DFT results

r2SCAN+D4 predicts that an I dopant on a Se site in AuGaSe2 (space group P42/m, #84) (sublattice concentration 1/16) has a net spin magnetic moment per cell of 1 Bohr magnetons and a maximum local spin moment of 0.141 Bohr magnetons.
HSE06 hybrid DFT predicts that a Nb dopant on a Re site in Li2ReO3 (space group R-3c, #167) (sublattice concentration 1/8) (remark: doubtful) has a net spin magnetic moment per cell of 8 Bohr magnetons and a maximum local spin moment of 2.609 Bohr magnetons.
DFT (PBEsol) predicts that a Mo dopant on a vanadium site in Rb2CuVS4 (space group Fddd, #70) (sublattice concentration 1/4) has a net spin magnetic moment per cell of 1 Bohr magnetons and a maximum local spin moment of 0.443 Bohr magnetons.
r2SCAN meta-GGA predicts that a Pt dopant on a W site (next to 6 Se) in W3MoSe3Te5 (space group P3m1, #156) (sublattice concentration 1/9) (remark: doubtful: the moment doesn't fit the electron count, so bands are partly filled on this k-mesh) has a net spin magnetic moment per cell of 1.858 Bohr magnetons and a maximum local spin moment of 0.633 Bohr magnetons.
r2SCAN+D3(BJ)-ATM gives a Cd dopant on an Al site in monoclinic AlNbO4 (sublattice concentration 1/6) a net spin magnetic moment per cell of 1 Bohr magnetons and a maximum local spin moment of 0.373 Bohr magnetons.
DFT (PBEsol) predicts that a neutral F interstitial in Ac2ZnMnO6 (space group C2/m) (30-atom cell) has a net spin magnetic moment per cell of 8 Bohr magnetons and a maximum local spin moment of 2.443 Bohr magnetons.
DFT-LDA predicts that a Cu dopant on a Co site (14-fold site) in Co6Al5Ge (space group Cmmm, #65) (doped with 16.7% copper) (remark: doubtful: the result may owe much to the strain of another method's geometry) has a net spin magnetic moment per cell of 1.05 Bohr magnetons and a maximum local spin moment of 0.315 Bohr magnetons.
r2SCAN+rVV10 gives N substituting for O (site 7 of 8) in HfTiGe2O8 (space group Pm) (1 in 32) a net spin magnetic moment per cell of 1 Bohr magnetons and a maximum local spin moment of 0.721 Bohr magnetons.
HSE12s gives P substituting for V (site 1 of 3) in V5S8 (space group C2/m) (20% P) a net spin magnetic moment per cell of 7.121 Bohr magnetons and a maximum local spin moment of 1.805 Bohr magnetons.
HSE06 hybrid DFT gives an O dopant on a N site (1-fold site) in LiN3 (space group R-3m, #166) (sublattice concentration 1/24) a net spin magnetic moment per cell of 1 Bohr magnetons.
DFT (PBEsol) gives a neutral H interstitial in BaIrSbO6 (space group P312, #149) (periodic cell with 27 atoms) a net spin magnetic moment per cell of 5 Bohr magnetons and a maximum local spin moment of 0.825 Bohr magnetons.
DFT-LDA predicts that a neutral F interstitial in CaIn2SnO6 (space group R3, #146) (periodic cell with 30 atoms) has a net spin magnetic moment per cell of 1 Bohr magnetons and a maximum local spin moment of 0.130 Bohr magnetons.
r2SCAN meta-GGA predicts that a Cl dopant on an O site (6-fold site) in K3NO3 (space group I4cm, #108) (sublattice concentration 1/12) has a net spin magnetic moment per cell of 1 Bohr magnetons and a maximum local spin moment of 0.194 Bohr magnetons.
r2SCAN+rVV10 predicts that an Ir dopant on an In site (site 2 of 2) in gamma-InSe (space group R3m, #160) (sublattice concentration 1/14) has a net spin magnetic moment per cell of 2 Bohr magnetons and a maximum local spin moment of 0.943 Bohr magnetons.
DFT-LDA gives an Y dopant on a Hf site in baddeleyite-type HfO2 (doped with 12.5% yttrium) (remark: doubtful) a net spin magnetic moment per cell of 0.017 Bohr magnetons and a maximum local spin moment of 0.003 Bohr magnetons.
HSE06 hybrid DFT predicts that a neutral Cl interstitial in NaMoCl6 (space group R-3) (32-atom cell) has a net spin magnetic moment per cell of 3 Bohr magnetons and a maximum local spin moment of 0.882 Bohr magnetons.